Computed values

Within r²SCAN+D3(BJ), a neutral O vacancy defect (VO) (3-fold site) in rhombohedral NaLiNb2O6 [R3, no. 146] (40-atom host supercell) is found to have a calculated largest gap near E_F of 3.093 eV and a calculated gap between the highest occupied and lowest unoccupied levels of 0.405 eV.

N incorporated on the O sublattice (NO) (site 3 of 6) in orthorhombic Pb3ZrTi2O9 [Pmm2, no. 25] (site fraction 1/18) was studied in DFT (LDA), where its calculated largest gap near E_F equals 1.439 eV and its calculated gap between the highest occupied and lowest unoccupied levels equals 0.000 eV.

The (010) surface of monoclinic Ga2S3 [Cc] (13.1 Å film) was studied in PBE+D3(BJ), where its valence band maximum below the vacuum level equals 6.00 eV.

Ni incorporated on the Cu sublattice (NiCu) in stannite CuZn2InSe4 (site fraction 1/4) was studied in DFT (PBE), where its lattice parameter a equals 5.807 Å, its unit-cell parameter c equals 11.62 Å, its average bond length at the dopant site (4 nearest neighbors) equals 2.387 Å and its relative change in volume per atom equals -0.178 %.

The (11-20) surface of Sn2Si3C2Ge3 [R3m] (7.4 Å film) was studied in vdW-DF-C09, where its workfunction equals 4.42 eV.

the trigonal Al2PAs(11-20) surface [P3m1, no. 156] (thickness t = 7.8 Å) was studied in DFT (r2SCAN), where its valence band maximum below the vacuum level equals 5.95 eV.

The (100) surface of InAlO3 [C2/m] (18.9 Å film) was studied in PBE0@PBE, where its valence band maximum below the vacuum level equals 8.19 eV.

the tetragonal HfZr2CN2(110) surface [I4mm, no. 107] (thickness t = 4.6 Å) was studied in DFT (PBE), where its surface energy γ equals 1.57 J/m2.

Within LDA+U, Hf incorporated on the Ta sublattice (HfTa) in rhombohedral Li2TaNbO6 [R3, no. 146] (site fraction 1/4) is found to have a net spin magnetization integrated over the cell of 0.986 Bohr magnetons and a maximum atom-resolved spin moment of 0.108 Bohr magnetons.

A neutral Mo antisite on the Ir site (MoIr) in cubic Mo6IrPt [Pm-3, no. 200] (vs. pure elements, 32 atoms/cell) was studied in DFT (r2SCAN) (remark: doubtful: it includes the strain energy of another functional's geometry), where its ΔE_f equals 0.68 eV.

Within PET-OMat-S (machine-learned potential), the rhombohedral GaAlAsSb(11-20) surface [R3m, no. 160] (thickness t = 6.3 Å) is found to have a surface energy γ of 0.55 J/m2.

Within PET-OMat-S+D3(BJ) (machine-learned potential), Li incorporated on the Zn sublattice (LiZn) (site 2 of 3) in trigonal MgZn3O4 [P3m1, no. 156] (-2% biaxial strain in the (0001) plane, 1/12 doping) is found to have a substitutional energy of 0.17 eV.